Calculations on a 2D slab of WMoO6 (space group Pmc21, #26) (1 layer) with DFT (PBE) (remark: doubtful) yield an electron affinity of 7.53 eV. With DFT (PBE), we obtain for a (11-20)-oriented surface of InGa2As2Sb (space group P3m1, #156) (8.5 Å film) an electron affinity of 3.97 eV. With HSE06 hybrid DFT, we obtain for a 2D slab of TiIrBr6 (space group C2, #5) (1 layer) an electron affinity of 4.18 eV. Calculations on the (11-20) surface of ScGaAlN3 (space group P3m1) (6.4 Å film) with HSE03 yield an electron affinity of 2.36 eV. Experiment gives HfO2 (phase not stated) an electron affinity of 2.7 eV. With DFT-LDA, we obtain for a (100)-oriented surface of HfO2 (space group P42/nmc, #137) (5.4 Å film) an electron affinity of 2.49 eV. With DFT (PBEsol), we obtain for a (100)-oriented surface of In4AlSb5 (space group Imm2, #44) (9.1 Å film) an electron affinity of 3.93 eV. With DFT (PBEsol), we obtain for the (001) surface of orthorhombic BaCl2 (space group Pnma) (14.0 Å film) an electron affinity of 1.54 eV. Calculations on the (11-20) surface of NaBiS2 (space group R-3m) (16.3 Å film) with rSCAN yield an electron affinity of 3.15 eV. With DFT (PBE), we obtain for a (11-20)-oriented surface of SnZnSeTe (space group R3m, #160) (10.2 Å film) an electron affinity of 3.74 eV. Calculations on a (11-20)-oriented surface of Ga2S3 (space group R-3, #148) (6.2 Å film) with r2SCAN meta-GGA (remark: doubtful: the cells may differ in a second way, such as a distortion that only some of them made, so their differences needn't come from the stated change) yield an electron affinity of 4.06 eV. With DFT (PBE), we obtain for a neutral sulfur-on-selenium antisite (next to 1 Hf and 2 Zr) in a sheet of Hf2ZrS3Se3 (27-atom cell) an electron affinity of 5.11 eV. With revTPSS, we obtain for a 2D slab of CdSnS2 (space group R3m, #160) (2 layers) (remark: doubtful) an electron affinity of 5.49 eV. Calculations on a (100)-oriented surface of HfZrTi2O8 (space group I-4m2, #119) (6.8 Å film) with DFT (PBE) yield an electron affinity of 4.01 eV. With DFT (PBE), we obtain for a (100)-oriented surface of orthorhombic ZnGeN2 (5.4 Å film) an electron affinity of 4.08 eV. With PBE+D3(BJ), we obtain for a 2D slab of AsSbCl3I3 (space group P3, #143) (1 layer) (remark: doubtful) an electron affinity of 4.19 eV. Calculations on a (010)-oriented surface of Ba3P4 (space group Fdd2, #43) (4.6 Å film) with r2SCAN meta-GGA yield an electron affinity of 1.56 eV.